Calculated properties

Cs3AlCl6 in Fm-3m, cubic; time-dependent LDA; main peak of electron energy loss by TDDFT: 21.6 eV
HfW2N in P4/nmm, tetragonal; time-dependent LDA; main peak of electron energy loss by TDDFT: 24.8 eV